OH-terminated amorphous HfO₂ (6.7 OH nm⁻²), reaction O-[C3H9Si]* + InCp → O-In* + [C3H9Si]C5H5 (InCp = (cyclopentadienyl)indium) at a full inhibitor layer of (dimethylamino)trimethylsilane (bound by SiMe3(NMe2) + H* → SiC3H9* + C2H7N; 2.5 per nm²), less one molecule per cell,, in-plane cell area 1.19 nm², pressure of the gas 10 Pa; transition-state theory on HSE06-D3(BJ)//r2SCAN+rVV10 (remark: not checked against measurements; one patch of a glass that a learned potential made; with estimated vibrations); log10(r_net / s⁻¹) per site at 150 °C, competing reactions neglected: -22.1; log10(r_net / s⁻¹) per site at 250 °C, competing reactions neglected: -17.8; log10(r_net / s⁻¹) per site at 350 °C, competing reactions neglected: -14.9
bare Cu(111) slab, dimethylbis(methylcyclopentadienyl)hafnium adsorbed on a full inhibitor layer of butanethiol (bound by BuSH → C4H9S* + ½ H2; 6.1 per nm²), lateral cell area: 1.48 nm²; transition-state theory on optB88-vdW//r2SCAN+rVV10 (remark: not checked against measurements; with estimated vibrations); decadic logarithm of the molecular desorption rate constant in s⁻¹ at 150 °C: 11.6; decadic logarithm of the molecular desorption rate constant in s⁻¹ at 250 °C: 12.9
bare W(110) slab, reaction MoCl5 → MoCl5* (between the inhibitors) at a full inhibitor layer of 1-octanethiol (bound by OctSH → C8H17S* + ½ H2; 6.1 per nm²), less one molecule per cell,, lateral cell area: 1.48 nm²; r2SCAN+rVV10 (remark: not checked against measurements; the inhibitors move aside, over an unknown barrier); reaction energy from the separated reactants to the adsorbed products: -4.24 eV
TiN(111) with θ(O) = 1 at the next N sites and θ(H) = 1/3 on top of the O, reaction C5H13O3Si* + H2O → C5H14O3Si + OH* at a full inhibitor layer of trimethoxy(propyl)silane (bound by Si(nPr)(OMe)3 + H* → SiC5H13O2* + CH4O; 1.8 per nm²), in-plane cell area 1.62 nm², pressure of the gas 10 Pa; transition-state theory on optB88-vdW//r2SCAN+rVV10 (remark: r2SCAN+rVV10 missed its lab check on layers' densities and losses; a higher saddle may lie on the way); Arrhenius Ea of the reaction from the adsorbed state at 250 °C: 2.48 eV; log10 k_fwd (k_fwd in s⁻¹, adsorbed reactant) at 250 °C: -11.6; base-10 logarithm of the reverse rate coefficient in s⁻¹ at 250 °C: -9.4; lg of the reactive collision probability at the surface at 250 °C: -21.2